DFT results

Compound & Symmetry & System & Theory & Shortest Re–As separation, defect charge +2 [Å] & Displacement of Re from the lattice site in charge state +2 [Å] & Shortest Re–As separation, defect charge 0 [Å] & Displacement of Re from the lattice site in charge state 0 [Å] \\
\hline
Al8SbAs7 & F-43m & Re on Al's site, an ordered alloy, on the 16e site with 3 As + 1 Sb neighbours at a mean 2.49 Å & DFT-r2SCAN & 2.42 & 0.07 & 2.42 & 0.02 \\